formula; case; functional; remark; result
NH4⁺-assisted Ge–Si cleavage by aqueous HF2⁻ in the Ge(SiH3)2(OH)-SiH3 model of SiGe; adduct-free direct pathway, 1 M etchant as a preformed complex, 3 added explicit waters; PBE0-D3(BJ)/SMD//B3LYP-D4; "this method missed its lab check; no saddle was found, so a constrained structure stands in for it; in ωB97M-V/SMD it lies below a neighboring minimum, so is no barrier from that side"; Gibbs energy at 25 °C of transition state 1 (Ge–F formation with Ge–Si scission) with respect to the infinitely separated reactants 154.2 kJ mol⁻¹
reaction of the F⁻ anion with Sn(OH)3–OSn(OH)3 (model compound for SnO2) that cleaves the Sn–O linkage in water; 3 additional explicit H₂O, etchant at 1 mol L⁻¹, path starting with binding of the new group at the metal center; ωB97M-V/SMD//B3LYP-D4; "this method missed its lab check; includes the metal's uptake of water; the metal may hold too few waters; forms with a further bridge, which can be much lower, were left out"; "ΔG‡(TS1) vs. separated reactants (Sn–F formation + H transfer, 25 °C) -65.2 kJ mol⁻¹; G(intermediate) − G(separated reactants) at 25 °C (bond intact, new non-aqua ligand on the metal) -121.9 kJ mol⁻¹; G_rel(TS2) at 25 °C (Sn–O bond rupture, isolated reactants = 0) -74.1 kJ mol⁻¹"
the aqueous cleavage of the W-O bond of WO2(OH)-OWO2OH (a cluster model of WO3) by acetic acid; 3 further explicit waters, etchant at 1 mol/L, a path on which the metal first binds the new group; PBE0-D3(BJ)/SMD//B3LYP-D4; "this method missed its lab check; includes the metal's uptake of water; the metal may hold too few waters; forms with a further bridge, which can be much lower, were left out"; "G(TS1) − G(separated reactants) for W–O formation at 25 °C -13.9 kJ mol⁻¹; TS2 free energy referenced to the free reactants (H-transfer step, T = 25 °C) -9.0 kJ mol⁻¹; Gibbs free energy change at 25 °C from the separated reactants to the second intermediate, with the bond intact and a new non-water ligand on the metal center -7.8 kJ mol⁻¹; G(TS3, W-O breaking) − ΣG(isolated reactants) at 25 °C 13.0 kJ mol⁻¹"
the aqueous cleavage of the Si-O bond of Si(OH)F2-OH by HF with H3O⁺; 3 further explicit waters, etchant at 1 mol/L, its parts already together, associative path; DLPNO-CCSD(T)/CBS//B3LYP-D4 plus ωB97M-V/SMD solvation; this method missed its lab check; "ΔG‡(TS1) vs. separated reactants (Si–F formation + H transfer, 25 °C) 51.1 kJ mol⁻¹; free energy of intermediate 1 (adduct) at 25 °C with respect to the separated reactants 23.4 kJ mol⁻¹; Gibbs free energy change from the separated reactants to the second intermediate, an adduct, at 25 °C 5.5 kJ mol⁻¹"
the aqueous oxidation of the Si-B bond of SiF3-BH3⁻ (a cluster model of boron-doped silicon) by peracetic acid; 3 further explicit waters, etchant at 1 mol/L, multistep oxidation; ωB97M-V/SMD//B3LYP-D4; "this method missed its lab check; in ωB97M-V/SMD it lies below a neighboring minimum, so is no barrier from that side"; Gibbs free energy of the first transition state (Si-O bond formation and 2 H transfers) relative to the separated reactants at 25 °C 93.8 kJ mol⁻¹
the aqueous cleavage of the Si-H bond of SiH(SiH3)2-H (a cluster model of silicon) by F⁻; no further explicit waters, etchant at 1 mol/L, associative path; DLPNO-CCSD(T)/CBS//B3LYP-D4 plus ωB97M-V/SMD solvation; "this method missed its lab check; no saddle was found, so a constrained structure stands in for it; with so few waters the separated reactants lie too high, so the etchant seems too reactive"; G(TS1) − G(separated reactants) for Si–F formation at 25 °C 6.9 kJ mol⁻¹
hydrolytic cleavage of the silicon–oxygen bond of the SiO2 model compound SiF3-OSiH3 by H2O in an aqueous medium; 6 additional explicit water molecules, pure water, associative mechanism; r²SCAN-D4/SMD//B3LYP-D4; "this method missed its lab check; no saddle was found, so a constrained structure stands in for it"; "G(TS1) − G(separated reactants) for Si–O formation at 25 °C 21.1 kJ mol⁻¹; free energy of TS3 with respect to the isolated reactants at 25 °C for Si–O bond cleavage with 2 hydrogen transfers 17.6 kJ mol⁻¹"
cleavage of the Al–O bond by HF in water for the Al(OH)F(H2O)-OAl(OH)2(H2O) cluster model of Al2O3; 3 additional explicit H₂O, etchant at 1 mol L⁻¹, path starting with binding of the new group at the metal center; ωB97M-V/SMD//B3LYP-D4; "this method missed its lab check; includes the metal's uptake of water; the metal may hold too few waters; forms with a further bridge, which can be much lower, were left out"; G(TS1) − G(separated reactants) for Al–F formation at 25 °C -10.6 kJ mol⁻¹
cleavage of the Si–O bond by HF in water for the SiF3-OSiH3 cluster model of SiO2; with 6 extra explicit water molecules and 1 M etchant, via an associative route; ωB97M-V/C-PCM//B3LYP-D4; "this method missed its lab check; no saddle was found, so a constrained structure stands in for it"; G(TS1) − G(separated reactants) for Si–F formation at 25 °C 47.8 kJ mol⁻¹
H3PO4-assisted hydrolysis of the Si–Ge bond in the SiGe cluster model Si(GeH3)3-GeH3 in aqueous solution; microsolvated by 3 additional H2O, c(etchant) = 1 mol/L, direct path without an adduct; ωB97M-V/SMD//B3LYP-D4; "this method missed its lab check; no saddle was found, so a constrained structure stands in for it"; relative free energy of the first TS at 25 °C (Si–O formation, Si–Ge rupture and H transfer, separated reactants taken as zero) 139.2 kJ mol⁻¹
aqueous scission of the aluminum–oxygen bond in Al(OH)F(H2O)-OAl(OH)2(H2O) (a molecular model for Al2O3) by HF in the presence of H3O⁺; 3 additional explicit water molecules, 1 M preassociated etchant, incoming ligand binds to the metal first; ωB97M-V/SMD//B3LYP-D4; "this method missed its lab check; includes the metal's uptake of water; the metal may hold too few waters; forms with a further bridge, which can be much lower, were left out"; "G(TS1) − G(separated reactants) for Al–F formation at 25 °C -61.1 kJ mol⁻¹; G(intermediate) − G(separated reactants) at 25 °C (bond intact, new non-aqua ligand on the metal) -108.9 kJ mol⁻¹; G_rel(TS2) at 25 °C (Al–O bond rupture, isolated reactants = 0) -71.6 kJ mol⁻¹; relative Gibbs energy of the post-reaction complex (25 °C, separated reactants as zero) -94.0 kJ mol⁻¹"
aqueous-phase Si–H hydrolysis by H2O in the SiH(SiH3)F-H cluster model of Si; 3 additional explicit water molecules, pure water, associative mechanism; ωB97M-V/SMD//B3LYP-D4; "this method missed its lab check; in ωB97M-V/SMD it lies below a neighboring minimum, so is no barrier from that side"; Gibbs free energy of the first transition state (Si-O bond formation and 2 H transfers) relative to the separated reactants at 25 °C 65.4 kJ mol⁻¹